DFT results

Q: What does PBE0-D3(BJ)//ωB97X-D3(BJ) give for the gas-phase DEA reaction RuO2Cl2 + e⁻ → RuOCl2⁻ + O (remark: not checked against measurements)?
A: The 0 K thermochemical limit for the reaction is 0.65 eV.

Task: estimate the r2SCAN ΔSCF on HSE06 geometries result for an Al atom (bonded to 3 O at 1.81 to 1.84 Å and 1 Hf at 2.90 Å; 1.6 Å from the defect's centre; 1.2 Å into the amorphous Al2O3 from the interface) at an O vacancy (charge 0; 0.5 Å into the amorphous Al2O3 from the interface) in a stack of amorphous HfO2 on amorphous Al2O3 (remark: atoms' shifts narrowly missed their lab check; one small model of the interface; the frozen core made Al's shifts 12% off in test molecules).
Answer: Al 2p BE shift vs. the same atom without the defect -1.28 eV

Task: estimate the RPBE//rev-vdW-DF2 result for splitting of HCOOH* into HCO* and OH* on the (110) face of molybdenum with preadsorbed oxygen at 10.7 × 10¹⁴ cm⁻² (1.12 nm² of surface per periodic cell) (remark: not checked against measurements; the layer rearranges into a lower form than its reference; the layer has a lower arrangement that the search missed).
Answer: reaction energy relative to isolated adsorbed species, without coadsorbate interactions -1.18 eV

Task: estimate the LAK on r2SCAN geometries result for an O atom (bonded to 2 Ga and 1 Zn; 3.60 Å from the defect) at interstitial H (charge -1; as H on metal; nearest metals Ga at 1.6 Å, Ga at 2.5 Å, In at 2.7 Å, Ga at 3.2 Å and Ga at 3.8 Å) in low-density a-InGaZnO4 model with ρ = 5.24 g·cm⁻³ (remark: such values missed their lab check; a learned potential made the glass; usually not the lowest form at this charge).
Answer: ¹⁷O quadrupole coupling constant (C_Q) 4.82 MHz

Q: What does optB88-vdW//rev-vdW-DF2 give for the reaction cyclo[C(CH3)N(CH3)SiN(CH3)]* → SiN(C(CH3)(NCH3))(CH3)* on Ru(10-11) (remark: not checked against measurements)?
A: The reaction energy relative to isolated adsorbed species, without coadsorbate interactions is -0.68 eV.

Task: estimate the GGA-PBEsol result for HfO2:Si (3.12 cat%) in the monoclinic P21/c phase (unstressed, disorder represented by a single Hf31SiO64 quasirandom cell) (remark: not checked against measurements).
Answer: E − E_Pca2_1 -58.6 meV per formula unit

Task: estimate the HSE06 on r2SCAN geometries result for an interstitial Li atom in organosilicate glass (SiCOH) with 25% CH2 bridges (in charge state +1, EF = (E_VBM + E_CBM)/2, averaged over the most favourable site per cell) (remark: not checked against measurements; the glass is a bond-switching model).
Answer: dissolution energy with respect to a free Li atom -2.79 eV

Task: estimate the ωB97X-D3(BJ) result for gaseous ScO(OH)⁻ (doublet, anion of: hydroxooxoscandium).
Answer: ZPVE 0.398 eV